Simulation summary

Formula & Space group & System & Method & Remark & Result \\
\hline
galena (PbS) & Fm-3m & interstitial K, with the pure elements as reservoirs & HSE06 & a lower state may be missing; not checked against measurements & formation energy for E$_F$ in the middle of the band gap 0.95 eV; favored charge state for the Fermi level at the gap center 1 e; ΔE$_f$(q = +1) with the Fermi energy at the VBM 0.54 eV \\
1T-HfS$_2$ & P$\bar{3}$m1 & vanadium-for-Hf substitution, with the pure elements as reservoirs & HSE06 & a hybrid suits this metal reservoir poorly; not checked against measurements & formation energy for E$_F$ in the middle of the band gap 1.98 eV; favored charge state for the Fermi level at the gap center -1 e; ΔE$_f$(q = 0) with the Fermi energy at the VBM 2.52 eV; ΔE$_f$(q = -1) with the Fermi energy at the VBM 2.91 eV; ΔE$_f$(q = -2) with the Fermi energy at the VBM 4.68 eV \\
zircon-type ZrSiO$_4$ & - & Re-for-Si substitution, with the pure elements as reservoirs & HSE06 & a hybrid suits this metal reservoir poorly; not checked against measurements & formation energy for E$_F$ in the middle of the band gap 7.20 eV; favored charge state for the Fermi level at the gap center 1 e; ΔE$_f$(q = +3) with the Fermi energy at the VBM -0.08 eV; ΔE$_f$(q = +2) with the Fermi energy at the VBM 1.49 eV; ΔE$_f$(q = +1) with the Fermi energy at the VBM 3.97 eV; ΔE$_f$(q = 0) with the Fermi energy at the VBM 7.69 eV \\
monoclinic As$_2$Se$_3$ & P2$_1$/c & Pt interstitial, in the growth that favours it most, with chemical potentials relative to the elements of -1.24 eV for Pt & r2SCAN+rVV10 with HSE06 band edges & a lower state may be missing; not checked against measurements & formation energy for E$_F$ in the middle of the band gap 1.74 eV \\
AlGa$_7$As$_8$ & F$\bar{4}$3m & C-for-As substitution, an ordered alloy, on the 16e site with 1 Al + 3 Ga neighbours at a mean 2.45 Å, with the pure elements as reservoirs & r2SCAN with HSE06 band edges & not checked against measurements & formation energy for E$_F$ in the middle of the band gap 2.23 eV; favored charge state for the Fermi level at the gap center -1 e \\
MgZn7Se8 & F-43m & interstitial O, an ordered alloy, with the pure elements as reservoirs & r2SCAN with HSE06 band edges & a lower state may be missing; not checked against measurements & formation energy for E$_F$ in the middle of the band gap -0.22 eV; favored charge state for the Fermi level at the gap center 0.00 e \\
Ge$_4$SeS$_3$ & P$\bar{1}$ & Te-for-Se substitution, an ordered alloy, with the pure elements as reservoirs & rev-vdW-DF2 with HSE06 band edges & not checked against measurements & formation energy for E$_F$ in the middle of the band gap 0.65 eV; favored charge state for the Fermi level at the gap center 0.00 e \\
α-MoTe$_2$ & - & La-for-Mo substitution, with the pure elements as reservoirs & r2SCAN+rVV10 with HSE06 band edges & not checked against measurements & formation energy for E$_F$ in the middle of the band gap -0.25 eV; favored charge state for the Fermi level at the gap center -1 e \\
Al$_4$Sb$_3$As & P$\bar{4}$3m & Ag-for-Al substitution, an ordered alloy, with the pure elements as reservoirs & r2SCAN+rVV10 with HSE06 band edges + a polaron self-interaction correction & not checked against measurements & formation energy for E$_F$ in the middle of the band gap 2.01 eV; favored charge state for the Fermi level at the gap center -1 e \\
rhombohedral perovskite AlLaO$_3$ & - & Ce-for-Al substitution, with the pure elements as reservoirs & HSE06 & a hybrid suits this metal reservoir poorly; not checked against measurements & formation energy for E$_F$ in the middle of the band gap 1.98 eV; favored charge state for the Fermi level at the gap center 1 e; ΔE$_f$(q = +1) with the Fermi energy at the VBM -0.76 eV; ΔE$_f$(q = 0) with the Fermi energy at the VBM 3.42 eV \\
AlInP$_2$ & P$\bar{4}$m2 & Re-for-Al substitution, with the pure elements as reservoirs & HSE06 & a hybrid suits this metal reservoir poorly; not checked against measurements & formation energy for E$_F$ in the middle of the band gap 3.25 eV; favored charge state for the Fermi level at the gap center 0.00 e; ΔE$_f$(q = +2) with the Fermi energy at the VBM 2.34 eV; ΔE$_f$(q = +1) with the Fermi energy at the VBM 2.54 eV; ΔE$_f$(q = 0) with the Fermi energy at the VBM 3.25 eV; ΔE$_f$(q = -1) with the Fermi energy at the VBM 5.04 eV \\
rock salt PbSe & Fm$\bar{3}$m & W interstitial, with the pure elements as reservoirs & rev-vdW-DF2 with HSE06 band edges & a lower state may be missing; not checked against measurements & formation energy for E$_F$ in the middle of the band gap 3.89 eV; favored charge state for the Fermi level at the gap center 4 e \\
BiSbTe$_3$ & P2/m & Be-for-Sb substitution, an ordered alloy, with the pure elements as reservoirs & HSE06 & an unsure finite-size correction; not checked against measurements & formation energy for E$_F$ in the middle of the band gap 0.04 eV; favored charge state for the Fermi level at the gap center -1 e; ΔE$_f$(q = -1) with the Fermi energy at the VBM 0.35 eV \\
AlGa$_3$P$_4$ & P$\bar{4}$3m & Nb-for-Al substitution, an ordered alloy, with the pure elements as reservoirs & rev-vdW-DF2 with HSE06 band edges & not checked against measurements & formation energy for E$_F$ in the middle of the band gap 2.43 eV; favored charge state for the Fermi level at the gap center 0.00 e \\
zinc-blende InSb & F-43m & interstitial Li, with the pure elements as reservoirs & r2SCAN+rVV10 with HSE06 band edges & an unsure finite-size correction; a lower state may be missing; not checked against measurements & formation energy for E$_F$ in the middle of the band gap -0.96 eV; favored charge state for the Fermi level at the gap center 1 e \\
CdMg$_3$Te$_4$ & P$\bar{4}$3m & Al-for-Mg substitution, an ordered alloy, with the pure elements as reservoirs & r2SCAN+rVV10 with HSE06 band edges & not checked against measurements & formation energy for E$_F$ in the middle of the band gap 1.10 eV; favored charge state for the Fermi level at the gap center 1 e \\